## tetragonal Zr2TcRhSb2 (space group P-4m2)
r2SCAN results
E_compound − E_competing phases: 162 meV atom⁻¹
total DOS at the Fermi energy: 1.21 per eV per atom